DFT results

At the r2SCAN molecular dynamics level, the recoil ejection of SiHCl2 from the surface of hydrogen-terminated Si$_{0.5}$Ge$_{0.5}$ (100)-(2×1) with singly capped dimer atoms, modified by adding 4.9 × 10¹⁴ cm⁻² of HCl (individual trajectory after a 2.918 eV surface-normal kick toward the vacuum on SiHCl$_{2}$ as a whole, linked to the slab by 1 Si–Ge bond, its Si located 2.42 Å below the uppermost atom, 1.22 nm² cell at 0 K) (remark: may be off, as the trajectory didn't conserve energy well) shows a restoring force on SiHCl$_{2}$ at 22.79 fs of 1.54 eV/Å, a restoring force on SiHCl$_{2}$ at 49.19 fs of 1.65 eV/Å, a restoring force on SiHCl$_{2}$ at 82.19 fs of 1.41 eV/Å, a restoring force on SiHCl$_{2}$ at 132.79 fs of 0.61 eV/Å, a restoring force on SiHCl$_{2}$ at 220.79 fs of 0.19 eV/Å and a restoring force on SiHCl$_{2}$ at 352.79 fs of 0.08 eV/Å.